Q: What does binary-encounter-Bethe (BEB) theory on Hartree-Fock orbitals with an ωB97M-V threshold give for gaseous Sn(OtBu)3 (name: tris(tert-butoxo)tin) (remark: this method missed its lab check)?
A: The peak total electron-impact ionisation cross-section is 38.5 Å².

Task: estimate the binary-encounter-Bethe (BEB) theory on Hartree-Fock orbitals with an ωB97M-V threshold result for gaseous SnMe3(Me-amd) (name: (N,N'-dimethylacetamidinato)trimethyltin) (remark: this method missed its lab check).
Answer: peak total electron-impact ionisation cross-section 27.1 Å²

Task: estimate the binary-encounter-Bethe (BEB) theory on G0W0 levels//ωB97X-D3(BJ) result for gaseous P(OMe)2 (name: dimethoxophosphorus) (remark: this method missed its lab check).
Answer: peak total electron-impact ionisation cross-section 12.8 Å²

Q: What does binary-encounter-Bethe (BEB) theory on G0W0 levels//ωB97X-D3(BJ) give for gaseous Ta(NtBu)F3 (name: (tert-butylimido)trifluorotantalum) (remark: not checked against measurements)?
A: The peak total electron-impact ionisation cross-section is 20.8 Å² and the electron ionization (EI) cross-section peak energy is 86 eV.

Q: What does binary-encounter-Bethe (BEB) theory on G0W0 levels//ωB97X-D3(BJ) give for gaseous TeMe(SH) (name: methyl(sulfanyl)tellurium) (remark: this method missed its lab check)?
A: The peak total electron-impact ionisation cross-section is 13.4 Å².

Task: estimate the binary-encounter-Bethe (BEB) theory on G0W0 levels//ωB97X-D3(BJ) result for gaseous Si(NHtBu) (name: (tert-butylamido)silicon) (remark: this method missed its lab check).
Answer: peak total electron-impact ionisation cross-section 18.1 Å²

Q: What does binary-encounter-Bethe (BEB) theory on Hartree-Fock orbitals with an ωB97M-V threshold give for gaseous InH(OEt) (name: ethoxohydridoindium) (remark: this method missed its lab check)?
A: The peak total electron-impact ionisation cross-section is 11.4 Å².

Q: What does binary-encounter-Bethe (BEB) theory on G0W0 levels//ωB97X-D3(BJ) give for gaseous YCl3(py) (name: trichloro(pyridine)yttrium) (remark: not checked against measurements)?
A: The peak total electron-impact ionisation cross-section is 27.4 Å² and the electron ionization (EI) cross-section peak energy is 71 eV.

Q: What does binary-encounter-Bethe (BEB) theory on G0W0 levels//ωB97X-D3(BJ) give for gaseous MnCp(CO)(OH2) (name: aqua(carbonyl)(cyclopentadienyl)manganese) (remark: not checked against measurements; a ground state's spin is unsure)?
A: The peak total electron-impact ionisation cross-section is 22.4 Å² and the electron ionization (EI) cross-section peak energy is 80 eV.

Q: What does binary-encounter-Bethe (BEB) theory on Hartree-Fock orbitals with an ωB97M-V threshold give for gaseous B(OMe)3 (name: trimethoxyborane) (remark: this method missed its lab check)?
A: The peak total electron-impact ionisation cross-section is 14.2 Å².

Q: What does binary-encounter-Bethe (BEB) theory on G0W0 levels//ωB97X-D3(BJ) give for gaseous AlMe2(O2CH) (name: (formato)dimethylaluminium) (remark: this method missed its lab check)?
A: The peak total electron-impact ionisation cross-section is 14.1 Å².

Task: estimate the binary-encounter-Bethe (BEB) theory on G0W0 levels//ωB97X-D3(BJ) result for gaseous SiMe(NCO) (name: (isocyanato)(methyl)silicon) (remark: this method missed its lab check).
Answer: peak total electron-impact ionisation cross-section 11.2 Å²

Task: estimate the binary-encounter-Bethe (BEB) theory on G0W0 levels//ωB97X-D3(BJ) result for gaseous Se(OH)2 (name: dihydroxoselenium) (remark: this method missed its lab check).
Answer: peak total electron-impact ionisation cross-section 8.07 Å²

Task: estimate the binary-encounter-Bethe (BEB) theory on G0W0 levels//ωB97X-D3(BJ) result for gaseous SiH3(vinyl) (name: vinylsilane) (remark: this method missed its lab check).
Answer: peak total electron-impact ionisation cross-section 9.68 Å²

Q: What does binary-encounter-Bethe (BEB) theory on G0W0 levels//ωB97X-D3(BJ) give for gaseous SiF3(OiPr) (name: trifluoro(isopropoxy)silane) (remark: this method missed its lab check)?
A: The peak total electron-impact ionisation cross-section is 15.0 Å².

Task: estimate the binary-encounter-Bethe (BEB) theory on G0W0 levels//ωB97X-D3(BJ) result for gaseous V(NtBu)Cl3 (name: (tert-butylimido)trichlorovanadium) (remark: not checked against measurements).
Answer: peak total electron-impact ionisation cross-section 26.7 Å² and electron ionization (EI) cross-section peak energy 74 eV

Task: estimate the binary-encounter-Bethe (BEB) theory on Hartree-Fock orbitals with an ωB97M-V threshold result for gaseous GeF(NH2)2 (name: diamidofluorogermanium) (remark: this method missed its lab check).
Answer: peak total electron-impact ionisation cross-section 8.69 Å²

Q: What does binary-encounter-Bethe (BEB) theory on Hartree-Fock orbitals with an ωB97M-V threshold give for gaseous Ga(C5Me5)Me2 (name: dimethyl(pentamethylcyclopentadienyl)gallium) (remark: this method missed its lab check)?
A: The peak total electron-impact ionisation cross-section is 33.3 Å².

Task: estimate the binary-encounter-Bethe (BEB) theory on Hartree-Fock orbitals with an ωB97M-V threshold result for gaseous ZnCl(OPh) (name: chloro(phenoxo)zinc) (remark: this method missed its lab check).
Answer: peak total electron-impact ionisation cross-section 18.8 Å²

Task: estimate the binary-encounter-Bethe (BEB) theory on G0W0 levels//ωB97X-D3(BJ) result for gaseous In(CH2Ph)Cl2 (name: (benzyl)dichloroindium) (remark: this method missed its lab check).
Answer: peak total electron-impact ionisation cross-section 27.4 Å²

Task: estimate the binary-encounter-Bethe (BEB) theory on Hartree-Fock orbitals with an ωB97M-V threshold result for gaseous GaMe2(NEt2) (name: (diethylamido)dimethylgallium) (remark: this method missed its lab check).
Answer: peak total electron-impact ionisation cross-section 22.0 Å²

Q: What does binary-encounter-Bethe (BEB) theory on G0W0 levels//ωB97X-D3(BJ) give for gaseous TaF(NH2) (name: amidofluorotantalum) (remark: not checked against measurements; a ground state's spin is unsure)?
A: The peak total electron-impact ionisation cross-section is 9.94 Å² and the electron ionization (EI) cross-section peak energy is 70 eV.

Task: estimate the binary-encounter-Bethe (BEB) theory on G0W0 levels//ωB97X-D3(BJ) result for gaseous PH2(hmds) (name: (bis(trimethylsilyl)amino)phosphine) (remark: this method missed its lab check).
Answer: peak total electron-impact ionisation cross-section 32.9 Å²

Task: estimate the binary-encounter-Bethe (BEB) theory on G0W0 levels//ωB97X-D3(BJ) result for gaseous SiMe(NC4H8) (name: methyl(pyrrolidino)silicon) (remark: this method missed its lab check).
Answer: peak total electron-impact ionisation cross-section 20.4 Å²